Simulation summary

compound & case & functional & remark & result \\
\hline
V_O near the a-HfO$_2$/a-InGa$_3$Zn$_2$O$_8$ interface & site in the amorphous HfO$_2$ film, 2.0 Å off interface 2, CN = 3 (Hf), electron chemical potential at the a-InGa$_3$Zn$_2$O$_8$ VBM, with respect to O$_2$ molecules & HSE06 & one site in one model; a charge may be bound only by the small cell; not checked against measurements & formation energy for a defect charge of 0 6.25 eV \\
surface-bound P2 on silicon-terminated C54-TiSi$_2$(111) & - & RPBE//rev-vdW-DF2 & the same calculation in rev-vdW-DF2 missed its lab check; some starts fell apart, so it may be short-lived & formation energy ΔE$_f$ with respect to gaseous PH$_3$ and H$_2$ -0.72 eV \\
SiH$_2$OC(CF$_3$)(CHC(CF$_3$)(O)) on Ru(0001) & - & rev-vdW-DF2 & this method missed its lab check & formation energy with gas-phase H$_2$O, CH$_4$, SiH$_4$, HF and H$_2$ molecules as reference 5.57 eV \\
adsorbed CCHCHC(C)O on Ir(211) & - & optB88-vdW//rev-vdW-DF2 & the same calculation in rev-vdW-DF2 missed its lab check & formation energy (gas-phase references: CH$_4$, H$_2$O, H$_2$) 5.28 eV \\